First-principles data

PBEsol run on sodium chloride, neutral Li interstitial defect (Li(i)), supercell size: 32 atoms, chemical potential limit: Na-rich finished: E_form = 1.82 eV
PET-OMat-S (machine-learned potential) run on Cd3HgS3Se [P3m1, No. 156], neutral Se self-interstitial (Se(i)), relative to the pure elements, supercell of 32 atoms finished: E_form = 1.40 eV
PBE run on Ge5Si7 [P3m1, No. 156], neutral Si vacancy (VSi) (site 4 of 7), supercell size: 48 atoms, chemical potential limit: Si-rich finished: E_form = 2.97 eV
SevenNet-l3i5 (machine-learned potential) run on alpha-cristobalite SiO2 [P43212], neutral O vacancy, 24-atom cell, Si-rich finished: E_form = 1.06 eV